DFT results

Compound  Symmetry  System  experimental value  Method  Remark  Result
IrZn2Ge  P63/mmc  (0001) surface, 16.4 Å film  -  r²SCAN  -  average nearest-neighbor distance ⟨dNN⟩ 2.506 Å; height difference between the highest and lowest nuclei in the film 14.72 Å; minimum distance between any two atoms 2.399 Å
CoMn3  Fm-3m, No. 225  (110) slab, 4.0 Å thick film  -  r²SCAN  -  γ_surf 1.6 J m-2
ordered In0.2Ga0.2Al0.6Sb  Imm2, No. 44  neutral indium on the aluminum site (site 3 of 3), 50-atom cell, μi = μi(pure element)  -  PBEsol  -  ΔEf 0.1 eV
B20 NiSi  P213  Co substituting for Si, 1 in 16  -  r²SCAN  -  average DOS within approximately ±0.4 eV of the Fermi level 0.329 states/eV per atom
Zr3NiIrPdAl3  P-6  -  -  LAK  -  volume 17 Å³ per atom
monoclinic tungstic oxide  P2_1/c, No. 14  iridium-on-tungsten substitution (site 2 of 2), 1 in every 8 substituted  -  HSE06  -  theoretical HOMO-LUMO gap 0.673 eV
Nb2GaN  P63/mmc  Zn substituting for Ga, 12.5% Zn  -  HSE06  -  average DOS within approximately ±0.4 eV of the Fermi level 0.362 states/eV per atom
TiO2  P6222  -  TiO2 (phase not stated): density = 4.23 g/cm³ (fully dense)  PBEsol  -  unit cell dimension a 5.713 Å; cell parameter along the c axis 6.275 Å; ρ 2.243 g/cm³; average nearest-neighbor distance ⟨dNN⟩ 1.808 Å; average distance between Ti and its 4 nearest neighbours 1.808 Å
Zn2ZrY  Fm-3m, No. 225  scandium-on-yttrium substitution, 1 in every 8 substituted  -  HSE06  -  average DOS within approximately ±0.4 eV of the Fermi level 0.669 states/eV per atom
SnNb2Hf  P2_1/m, No. 11  (010) slab, 5.4 Å thick film  -  SCAN+rVV10  doubtful: it includes the strain energy of another functional's geometry  γ_surf 2.3 J m-2
KRbS  Pnma, No. 62  -  -  HISS  -  theoretical largest gap near EF 3.746 eV; theoretical HOMO-LUMO gap 3.746 eV
MgGeNb2O8  Cm, No. 8  neutral magnesium self-interstitial, 36-atom simulation cell  -  HSE06  doubtful: two programs disagree under PBEsol  theoretical largest gap near EF 3.466 eV; total spin moment per cell 0.000 Bohr magnetons; maximum local spin moment 0.441 Bohr magnetons
K3F2Br  Immm, No. 71  -  -  PBEsol  -  GH 10.87 GPa; E_VRH 28.01 GPa; νH 0.289; polycrystalline longitudinal elastic wave velocity vl 3.739 km/s; polycrystalline transverse sound velocity 2.037 km/s
Ni2PtMo  I-4m2, No. 119  (100) slab, 5.4 Å thick film  -  EAM (force field)  -  γ_surf 2.1 J m-2
orthorhombic perovskite zinc metagermanate  -  boron-on-germanium substitution, 1 in every 8 substituted  -  PBEsol+SOC  -  total spin moment per cell 1 Bohr magnetons; maximum local spin moment 0.406 Bohr magnetons; maximum absolute m_orb over all atomic sites 0.001 Bohr magnetons
Al6PAs3Sb2  Pm, No. 6  tin-on-aluminum substitution (site 2 of 6), doped with 8.33% tin  -  HSE06  -  theoretical largest gap near EF 0.913 eV; theoretical HOMO-LUMO gap 0.000 eV